{"formula": "SnGeO4", "sg": "Immm, orthorhombic", "xc": "rigid-ion Morse (force field)", "V/N [Å^3/atom]": 11}
{"formula": "BaCuTiO4", "sg": "I4mm", "case": "at 8 GPa", "xc": "CHGNet 0.3.0 (machine-learned potential)", "V/N [Å^3/atom]": 12}
{"formula": "SnMgN2", "sg": "P3m1, trigonal", "xc": "DFT (r2SCAN)", "V/N [Å^3/atom]": 14}
{"formula": "Pd2Pt2Fe3Mn", "sg": "Pmmm, orthorhombic", "xc": "DFT (PBEsol)", "V/N [Å^3/atom]": 13}